DFT results

initially clean a-HfO2 after O → 2 F exchange at 5.0 O sites per nm², periodic surface cell, 1.20 nm² in area
functional: r2SCAN+rVV10
remark: a rebuilt layer, which a real surface needn't reach; from a provisional projection; one patch of a glass that a learned potential made
arithmetic mean of the F-Hf ICOHP over added F atoms bonded to 2 Hf: -4.10 eV
mean F-Hf bond order (ICOBI) for added F bonded to 2 Hf: 0.42